First-principles data

Q: What does r2SCAN meta-GGA give for a free-standing 0.57 nm thick (001) film of TaP [I41md] (4 atomic layers, unlike faces with the top one Ta-terminated, with 9 H atoms/nm² adsorbed in an ordered layer on the top face, 300 K, current along the more conductive in-plane <100> axis) (remark: not checked against measurements; the relaxation wasn't fully converged; magnetic here, unlike the bulk, perhaps spuriously; functionals differ widely on its moments)?
A: The width-normalized ballistic conductance is 3.36 G₀/nm, the conductance per unit cross-section in the ballistic limit is 0.456 ×10¹⁵ S/m², the conductance per unit cross section relative to bulk in the ballistic limit is 8.94, the conductivity normalised by its bulk value at the same constant τ is 7.04, the majority-spin fraction of the ballistic conductance is 50 % and the ballistic conductance relative to the clean film along the same crystal direction is 1.25.

Q: What does PBEsol on rescaled r2SCAN geometries give for a free-standing 1.87 nm thick (110) film of OsSi [Pm-3m] (9 atomic layers, 300 K, current along [001]) (remark: not checked against measurements)?
A: The width-normalized ballistic conductance is 16.0 G₀/nm, the conductance per unit cross-section in the ballistic limit is 0.662 ×10¹⁵ S/m², the conductance per unit cross section relative to bulk in the ballistic limit is 1.49 and the conductivity normalised by its bulk value at the same constant τ is 0.928.

Q: What does PBEsol + non-self-consistent spin-orbit coupling on rescaled r2SCAN geometries give for a free-standing 1.47 nm thick (0001) film of Ta2N [P-3m1] (9 atomic layers, both faces Ta-terminated and cut 1.26 Å above the next N layer, 300 K, current along [11-20]) (remark: not checked against measurements)?
A: The Sharvin conductance per unit width with EF shifted by -0.2 eV is 12.0 G₀/nm, the Sharvin conductance per unit width with EF shifted by -0.1 eV is 10.7 G₀/nm, the Sharvin conductance per unit width with EF shifted by +0.1 eV is 8.30 G₀/nm and the Sharvin conductance per unit width with EF shifted by +0.2 eV is 9.78 G₀/nm.

Task: estimate the r2SCAN meta-GGA result for a free-standing (110) nanofilm (thickness 0.21 nm) of PtAl2 (platinum dialuminide) [Fm-3m] (1 atomic layer, 300 K, current along [1-10]) (remark: not checked against measurements).
Answer: width-normalized ballistic conductance 3.42 G₀/nm, conductance per unit cross-section in the ballistic limit 1.27 ×10¹⁵ S/m², conductance per unit cross section relative to bulk in the ballistic limit 1.43 and conductivity normalised by its bulk value at the same constant τ 1.37

Task: estimate the RPBE on rescaled r2SCAN geometries result for a free-standing (111) nanofilm (thickness 0.64 nm) of TaN (tantalum nitride) [Fm-3m] (5 atomic layers, both faces Ta-terminated, 300 K, current along [10-1]) (remark: not checked against measurements).
Answer: width-normalized ballistic conductance 6.05 G₀/nm, conductance per unit cross-section in the ballistic limit 0.732 ×10¹⁵ S/m², conductance per unit cross section relative to bulk in the ballistic limit 0.453 and conductivity normalised by its bulk value at the same constant τ 0.202

Task: estimate the r2SCAN meta-GGA result for a free-standing (111) nanofilm (thickness 3.1 nm) of TiSi2 (titanium disilicide) [Fddd] (with a the shortest axis and c the longest, 50 atomic layers, both faces Si-terminated and cut 0.28 Å above the next Si layer, 300 K, current along [1-10]) (remark: not checked against measurements; partly reconstructed from the ideal cut).
Answer: Sharvin conductance per unit width with EF shifted by -0.2 eV 20.9 G₀/nm, Sharvin conductance per unit width with EF shifted by -0.1 eV 20.0 G₀/nm, Sharvin conductance per unit width with EF shifted by +0.1 eV 16.5 G₀/nm and Sharvin conductance per unit width with EF shifted by +0.2 eV 14.2 G₀/nm

Task: estimate the r2SCAN meta-GGA result for a free-standing (112) nanofilm (thickness 1.13 nm) of NbAs (niobium arsenide) [I4_1md] (10 atomic layers, unlike faces with the top one Nb-terminated, with 3.2 O atoms/nm² adsorbed in an ordered layer on the top face, 300 K, current along [11-1]) (remark: not checked against measurements; magnetic here, unlike the bulk, perhaps spuriously; functionals differ widely on its moments; very sensitive to the Fermi level).
Answer: width-normalized ballistic conductance 0.323 G₀/nm, conductance per unit cross-section in the ballistic limit 0.0221 ×10¹⁵ S/m², conductance per unit cross section relative to bulk in the ballistic limit 0.743, conductivity normalised by its bulk value at the same constant τ 0.276, majority-spin fraction of the ballistic conductance 74 % and ballistic conductance relative to the clean film along the same crystal direction 0.305

Q: What does PBEsol on rescaled r2SCAN geometries give for a free-standing (110) nanofilm (thickness 0.62 nm) of CoSi (cobalt monosilicide) [P2_13] (12 atomic layers, both faces Si-terminated and cut 0.58 Å above the next Co/Si layer, with 3.7 Cl atoms/nm² adsorbed in an ordered layer on the top face, 300 K, current along [1-10]) (remark: not checked against measurements; functionals differ widely on its moments)?
A: The width-normalized ballistic conductance is 3.28 G₀/nm, the conductance per unit cross-section in the ballistic limit is 0.410 ×10¹⁵ S/m², the conductance per unit cross section relative to bulk in the ballistic limit is 5.39, the conductivity normalised by its bulk value at the same constant τ is 5.96, the majority-spin fraction of the ballistic conductance is 60 % and the ballistic conductance relative to the clean film along the same crystal direction is 1.04.

Task: estimate the RPBE on rescaled r2SCAN geometries result for a free-standing (111) nanofilm (thickness 5 nm) of Au (gold) [Fm-3m] (21 atomic layers, 300 K, current along [1-21]) (remark: not checked against measurements).
Answer: Sharvin conductance per unit width with EF shifted by -0.2 eV 51.2 G₀/nm, Sharvin conductance per unit width with EF shifted by -0.1 eV 51.7 G₀/nm, Sharvin conductance per unit width with EF shifted by +0.1 eV 53.1 G₀/nm and Sharvin conductance per unit width with EF shifted by +0.2 eV 53.6 G₀/nm

Task: estimate the RPBE on rescaled r2SCAN geometries result for a free-standing (111) nanofilm (thickness 3.08 nm) of Rh (rhodium) [Fm-3m] (14 atomic layers, with 8 H atoms/nm² adsorbed in an ordered layer on the top face, 300 K, current along [10-1]) (remark: not checked against measurements; functionals differ widely on its moments).
Answer: width-normalized ballistic conductance 65.7 G₀/nm, conductance per unit cross-section in the ballistic limit 1.63 ×10¹⁵ S/m², conductance per unit cross section relative to bulk in the ballistic limit 0.723, conductivity normalised by its bulk value at the same constant τ 0.529 and ballistic conductance relative to the clean film along the same crystal direction 0.915